monoclinic gallium oxide, calcium–zinc defect pair (Ca_Ga–Zn_Ga), charge -1, spin 1/2, on the Ga site with 4 O at a mean 1.84 Å and the Ga site with 6 O at a mean 2.00 Å, about C1 symmetry, nucleus: Ca with 6 O at 2.18 to 2.32 Å, part of the defect, 2.24 Å from the atom with the most spin by PBEsol on HSE06 geometries → eQV_zz/h for ⁴³Ca 2.62 MHz, Voronoi spin population of the atom -0.003 electrons